Computed values

crystal; symmetry; case; theory; remark; ¹¹⁹Sn isotropic hyperfine parameter [MHz]; A_dip(¹¹⁹Sn) (A∥ = A_iso + 2A_dip) [MHz]
rutile tin dioxide; P4_2/mnm, #136; N at the O position neighboring Zn at the Sn position, charge -2, spin 1/2, about C2v symmetry, nucleus: Sn with 5 O at 2.07 to 2.10 Å and 1 N at 2.08 Å, 2.08 Å from the atom with the most spin, mean of 2 alike; HSE; the isotropic part lacks core polarization; 523; 10.7